Sb on the Ge site (Sb_Ge) (site 3 of 3) in Ge5SnTe6 (#6) (1 in 10) was studied in DFT-HSE06 (remark: doubtful: it includes the strain energy of another functional's geometry), where its energy of substitution equals 0.68 eV.
Within PET-OMat-S (machine-learned potential), Sc on the Ru site (Sc_Ru) in B2 RuSi (1 in 16) is found to have an energy of substitution of 1.85 eV.
Within DFT-PBEsol, Nb on the Ta site (Nb_Ta) in AlGeTa4 (#124) (1 in 16) is found to have an energy of substitution of -0.09 eV.
Mn on the Ni site (Mn_Ni) in In2NiY (#63) (1 in 8) was studied in DFT-HSE06, where its energy of substitution equals 1.12 eV.